Computed values

Calculations on Ni_i at the 30° As-core Shockley partial in GaAs in F-43m (Burgers vector 1/6⟨112⟩, line along ⟨110⟩, glide plane (111), core structure: glide set, with its core atoms paired along the line, one defect per 16.0 Å of line) with r2SCAN meta-GGA (remark: not checked against measurements; includes the potential of a charged line, which depends on the cell) yield a Fermi level above the bulk VBM at which the defect at the core changes between charge states 0 and -1 of 0.22 eV.

Calculations on B on C's site at the C core of the Frank partial of vacancy type in SiC in P63mc (4H polytype, Burgers vector 1/4[0001], line along ⟨11-20⟩, fault plane (0001), lowest core structure found, one defect per 12.3 Å of line) with r2SCAN meta-GGA (remark: not checked against measurements) yield a Fermi level above the bulk VBM at which the defect at the core changes between charge states +1 and 0 of 0.97 eV, a Fermi level above the bulk VBM at which the defect at the core changes between charge states 0 and -1 of 1.48 eV and a (0/-1) transition level above the bulk valence band maximum for the defect in bulk material of 0.35 eV.